LAK on r²SCAN geometries run on amorphous InGaZnO_x (In/Ga/Zn molar ratio 5/1/3), O atom (bonded to 3 In and 1 Zn; 2.65 Å from the defect) at an O vacancy holding two H (charge 0; as two H on metals; the missing O was bonded to 3 In and 1 Ga; nearest metals Ga at 1.9 Å, In at 2.3 Å, In at 2.3 Å, In at 2.4 Å and In at 3.5 Å) (remark: such values missed their lab check; a learned potential made the glass; the sign means little, as η is near 1) finished: quadrupole coupling C_Q of ¹⁷O = 2.25 MHz
r²SCAN run on amorphous InGaZnO_x (In/Ga/Zn molar ratio 1/3/2), O atom (neighbours Ga at 1.83 Å (which has 4 O), Ga at 1.84 Å (5 O), Zn at 1.98 Å (4 O); 3.17 Å from the defect) at an O vacancy holding one H (charge +1; as H on metal; the missing O was bonded to 1 In and 2 Ga; nearest metals Ga at 1.8 Å, In at 2.1 Å, Ga at 2.8 Å, Ga at 3.2 Å and Ga at 3.2 Å) (remark: such values missed their lab check; a learned potential made the glass; the sign means little, as η is near 1) finished: quadrupole coupling C_Q of ¹⁷O = -3.91 MHz, field-gradient asymmetry η = 1
LAK on r²SCAN geometries run on amorphous Ga2O3, O atom (bonded to 3 Ga; 2.90 Å from the defect) at an O vacancy holding one H (charge -1; as H on metal; the missing O was bonded to 3 Ga; nearest metals Ga at 1.6 Å, Ga at 1.9 Å, Ga at 2.4 Å, Ga at 3.2 Å and Ga at 3.5 Å) (remark: such values missed their lab check; a learned potential made the glass; metals trap two of the electrons, and in HSE06 such forms are almost never as stable as charge +1) finished: quadrupole coupling C_Q of ¹⁷O = 3.60 MHz
LAK on r²SCAN geometries run on InGaZnO₄ (amorphous, quench rate = 3 K/ps), O atom (bonded to 1 In, 1 Ga and 1 Zn; 3.19 Å from the defect) at an O vacancy holding one H (charge -1; as H on metal; the missing O was bonded to 3 In; nearest metals In at 1.9 Å, In at 1.9 Å, In at 2.0 Å, Zn at 2.9 Å and Ga at 3.5 Å) (remark: such values missed their lab check; a learned potential made the glass; metals trap two of the electrons, and in HSE06 such forms are almost never as stable as charge +1; includes a lasting rearrangement of the glass) finished: quadrupole coupling C_Q of ¹⁷O = 4.31 MHz
HSE06 on r²SCAN geometries run on amorphous In-Ga oxide (In:Ga = 1:1), O atom (bonded to 2 In and 2 Ga; 3.54 Å from the defect) at an O vacancy holding one H (charge -1; as H on metal; the missing O was bonded to 3 In and 1 Ga; nearest metals In at 2.0 Å, Ga at 2.1 Å, In at 2.2 Å, In at 2.4 Å and Ga at 3.2 Å) (remark: such values missed their lab check; a learned potential made the glass; it may ionize in a larger cell; metals trap two of the electrons, and in HSE06 such forms are almost never as stable as charge +1) finished: quadrupole coupling C_Q of ¹⁷O = 3.66 MHz
HSE06 on r²SCAN geometries run on amorphous InGaZnO_x (In/Ga/Zn molar ratio 3/1/2), O atom (bonded to 3 In; 2.94 Å from the defect) at interstitial H (charge +1; as a hydroxyl; nearest metals In at 2.6 Å, In at 2.7 Å, Ga at 2.9 Å, In at 3.0 Å and Ga at 3.1 Å) (remark: such values missed their lab check; a learned potential made the glass) finished: quadrupole coupling C_Q of ¹⁷O = 4.63 MHz
r²SCAN run on amorphous InGaZnO_x (In/Ga/Zn molar ratio 2/1/2), O atom (bonded to 2 Ga and 1 Zn; 2.85 Å from the defect) at an O vacancy holding one H (charge +1; as H on metal; the missing O was bonded to 2 Ga and 1 Zn; nearest metals Ga at 1.8 Å, Zn at 2.1 Å, Ga at 2.3 Å, Zn at 2.9 Å and In at 3.2 Å) (remark: such values missed their lab check; a learned potential made the glass) finished: quadrupole coupling C_Q of ¹⁷O = 5.63 MHz, field-gradient asymmetry η = 0.32
HSE06 on r²SCAN geometries run on amorphous oxide of In and Zn in the atomic ratio 1:3, O atom (bonded to 1 In and 3 Zn; 2.70 Å from the defect) at interstitial H (charge -1; as H on metal; nearest metals Zn at 1.6 Å, Zn at 1.9 Å, In at 2.7 Å, Zn at 2.9 Å and Zn at 2.9 Å) (remark: such values missed their lab check; a learned potential made the glass; usually not the lowest form at this charge; includes a lasting rearrangement of the glass; the sign means little, as η is near 1) finished: quadrupole coupling C_Q of ¹⁷O = 2.48 MHz
HSE06 on r²SCAN geometries run on amorphous In-Ga-Zn oxide (In:Ga:Zn = 4:1:1), O atom (bonded to 4 In; to 3 In without the defect; 3.07 Å from the defect) at an O vacancy holding two H (charge 0; as two H on metals; the missing O was bonded to 2 In, 1 Ga and 1 Zn; nearest metals Ga at 2.0 Å, In at 2.4 Å, Zn at 2.4 Å, In at 2.5 Å and In at 3.2 Å) (remark: such values missed their lab check; a learned potential made the glass) finished: quadrupole coupling C_Q of ¹⁷O = 5.64 MHz
LAK on r²SCAN geometries run on amorphous In-Ga-Zn oxide (In:Ga:Zn = 1:3:6), O atom (bonded to 1 Ga and 3 Zn; 2.76 Å from the defect) at an O vacancy (charge 0; the missing O was bonded to 2 Ga and 1 Zn; nearest metals Ga at 1.3 Å, Ga at 1.7 Å, Zn at 2.3 Å, Ga at 3.1 Å and Zn at 3.1 Å) (remark: such values missed their lab check; a learned potential made the glass) finished: quadrupole coupling C_Q of ¹⁷O = 1.99 MHz
r²SCAN with semicore states run on amorphous In-Ga-Zn oxide (In:Ga:Zn = 1:1:4), O atom (bonded to 1 Ga and 2 Zn at 1.79 to 1.96 Å), defect-free, quenched sample 4 (remark: such values missed their lab check; a learned potential made the glass) finished: quadrupole coupling C_Q of ¹⁷O = 4.33 MHz
HSE06 on r²SCAN geometries run on amorphous InGaZnO_x (In/Ga/Zn molar ratio 5/1/6), O atom (bonded to 3 Zn at 1.89 to 1.91 Å), non-defective cell, melt-quench realization 3 (remark: such values missed their lab check; a learned potential made the glass) finished: quadrupole coupling C_Q of ¹⁷O = 3.43 MHz
LAK on r²SCAN geometries run on amorphous In-Zn oxide (In:Zn = 1:1), O atom (bonded to 3 In and 1 Zn; 3.12 Å from the defect) at an O vacancy (charge 0; the missing O was bonded to 2 In and 1 Zn; nearest metals In at 1.7 Å, Zn at 1.7 Å, In at 1.8 Å, Zn at 3.4 Å and Zn at 3.5 Å) (remark: such values missed their lab check; a learned potential made the glass; the sign means little, as η is near 1) finished: quadrupole coupling C_Q of ¹⁷O = -2.05 MHz
r²SCAN run on amorphous InGaZnO_x (In/Ga/Zn molar ratio 2/3/1), O atom (neighbours Ga at 1.87 Å (which has 5 O), Ga at 1.87 Å (4 O), In at 2.14 Å (6 O); 2.33 Å from the defect) at interstitial H (charge -1; as H on metal; nearest metals In at 1.8 Å, Ga at 1.8 Å, Zn at 2.8 Å, Ga at 3.0 Å and In at 3.1 Å) (remark: such values missed their lab check; a learned potential made the glass; usually not the lowest form at this charge) finished: quadrupole coupling C_Q of ¹⁷O = 6.54 MHz, field-gradient asymmetry η = 0.19
HSE06 on r²SCAN geometries run on amorphous In-Ga-Zn oxide (In:Ga:Zn = 2:1:1), O atom (bonded to 3 In; 3.86 Å from the defect) at interstitial H (charge +1; as a hydroxyl; nearest metals In at 2.7 Å, In at 2.7 Å, In at 2.8 Å, In at 3.2 Å and Ga at 3.4 Å) (remark: such values missed their lab check; a learned potential made the glass) finished: quadrupole coupling C_Q of ¹⁷O = 4.38 MHz
HSE06 on r²SCAN geometries run on amorphous oxide of In and Ga in the atomic ratio 3:1, O atom (bonded to 3 In and 1 Ga; 2.98 Å from the defect) at an O vacancy (charge 0; the missing O was bonded to 3 In; nearest metals In at 1.8 Å, In at 2.2 Å, In at 2.3 Å, In at 2.8 Å and Ga at 3.8 Å) (remark: such values missed their lab check; a learned potential made the glass) finished: quadrupole coupling C_Q of ¹⁷O = 2.54 MHz